Computed values

crystal	system	method	remark	average length of the stretching bonds [Å]
(101) surface of α-cristobalite SiO2 with 4.9 Q³ silanols/nm²	band of the Si-O stretch of OH bonded to Si (mixed with the bend of OH bonded to Si; the lower in wavenumber of 2 such; one mode per cell) at the reacting site after the step O-H* + Ru(EtCp)(dmpd) → O-Ru(dmpd)* + EtCpH (dmpd = 2,4-dimethylpentadienyl), cell area 1.6 nm²	rev-vdW-DF2	the product may have lower forms	1.635